Q: What does transition-state theory on optB88-vdW//r2SCAN+rVV10 (no better than guessing on published processes) give for the initial uptake of (cyclopentadienyl)trimethoxohafnium with no inhibitor on bare Cu(111) as against amorphous SiO2 with 4.1 × 10¹⁴ OH/cm² (precursor at 10 Pa) (remark: r2SCAN+rVV10 missed its lab check on sticking probabilities; first steps on ideal surfaces, not a film's selectivity; one patch of a glass that a learned potential made; the limits are for a further step that takes 1 s or no time; the slab has a lower form; this approach missed its lab check on selectivity)?
A: The lower limit of log10 of the uptake-rate ratio Cu(111)/SiO2 at 150 °C is -5.4 and the lower limit of log10 of the uptake-rate ratio Cu(111)/SiO2 at 350 °C is -7.3.